Calculated properties

Ca5GeSi2 (I4/mcm), wavelength: 555, thickness: 200 by PBEsol, for the best-conducting or the mean polarisation (remark: above a zero of ε1 at 0.31 eV that is too damped to count) => energy of the lowest plasmon for the best-conducting or the mean polarisation 12.08 eV
SrIrAs2 (Cmcm), (010) surface by r2SCAN meta-GGA => work function 4.55 eV
Li4Fe2Si3O10 (C2/c, no. 15) by r2SCAN+U => shear modulus 45 GPa, Young's modulus 114 GPa
perovskite TmGaO3 by HSEsol (remark: 4f levels left out) => calculated least direct gap 6.05 eV
Cs12K3Au4 (Im-3m, no. 229) by r2SCAN meta-GGA => contrast of the reflectance between polarisations at 633 nm 0 points, redness a* less yellowness b* -6.4
SrPd3O6 (Cmmm, no. 65), temperature: 300 by HSE06 hybrid DFT => lattice thermal conductivity along c at 300 K by the Boltzmann equation in HSE06 52.09 W/(m K)
Cu2CdO4 (I41/a) by r2SCANh => electronic permittivity 7.85, lowest optical vibration at Γ 132 cm⁻¹, highest vibration at Γ, with the longitudinal shift 731 cm⁻¹
Ca2PdCu2 (Immm, no. 71) by isotropic Eliashberg theory in r2SCAN => superconducting temperature by isotropic Eliashberg theory 0.0 K